At the r2SCAN+rVV10 with HSE06 band edges level, a hexagonal CdSe(10-10)/PbS(111) heterostructure (remark: this method missed its lab check) shows a conduction-band offset (CdSe minus PbS) of 0.00 eV.
According to r2SCAN+rVV10 with HSE06 band edges, a Cu2CdGeS4(010)/Bi2Te2Se(0001) heterostructure (remark: this method missed its lab check) has a conduction-band offset (Cu2CdGeS4 minus Bi2Te2Se) of 1.09 eV.
According to r2SCAN+rVV10 with HSE06 band edges, a CdTe(100)/PbBrF(001) heterostructure has a conduction-band offset (CdTe minus PbBrF) of 0.53 eV.
According to r2SCAN+rVV10 with HSE06 band edges, a rhombohedral InSe(0001)/Bi2In4S9(101) heterostructure (remark: this method missed its lab check) has a conduction-band offset (InSe minus Bi2In4S9) of -1.13 eV.
According to r2SCAN+rVV10 with HSE06 band edges, a Bi2S3(100)/trigonal Si3N4(10-10) heterostructure has a conduction-band offset (Bi2S3 minus Si3N4) of -4.62 eV.
According to r2SCAN+rVV10 with HSE06 band edges, Fm-3m MgO(100) on C2/c Bi2Se3O10(11-1) (remark: this method missed its lab check) has a conduction-band offset (MgO minus Bi2Se3O10) of 3.31 eV.
According to r2SCAN+rVV10 with HSE06 band edges, a Mg2V2O7(001)/PbS(110) heterostructure (remark: this method missed its lab check) has a conduction-band offset (Mg2V2O7 minus PbS) of 0.32 eV.
At the r2SCAN+rVV10 with HSE06 band edges level, Fm-3m PbS(100) on I4/mmm Ba3In2O6(001) (remark: this method missed its lab check) shows a conduction-band offset (PbS minus Ba3In2O6) of 0.47 eV.